Simulation summary

PBEsol predicts that SnSiO$_{4}$ (space group Cmmm, No. 65) (ε$_{biax}$ = +2% in the (001) plane) has an average volume per atom of 10.2 Å^3/atom.

HSE06 gives Sn3HfTi2O9 (space group P4mm) a computed E$_{g}$ of 2.02 eV.

PBEsol gives Sn$_{4}$CuAg$_{11}$ (space group Fmm2, No. 42) (ε$_{biax}$ = +1.5% in the (010) plane) a density of electronic states g(E) within roughly 0.4 eV on either side of the Fermi level of 0.255 states/eV per atom.

MACE-MPA-0 (machine-learned potential) predicts that AgBO$_{2}$ (space group I$\bar{4}$2d, No. 122) has a lowest ω$_{opt}$(Γ) (< 0 if imaginary) of 108.1 cm⁻¹.

PBEsol+D3 gives CdI2-type MgI$_{2}$ a compression modulus of 22 GPa.

PBE+U gives NiK$_{2}$O$_{2}$ (space group I4/mmm, No. 139) (ε$_{biax}$ = -3% in the (001) plane) a lowest ω$_{opt}$(Γ) (< 0 if imaginary) of 85.61 cm⁻¹.

PBE predicts that Si$_{2}$As$_{3}$PO$_{14}$ (space group P1, No. 1) (ε$_{biax}$ = +2% in the (001) plane) has a hole effective mass m$_{h}$* harmonically averaged over directions of 2.353 m_e.

HSE06@PBE gives GeHfO$_{3}$ (space group Amm2, No. 38) a computed minimum direct band gap of 4.210 eV.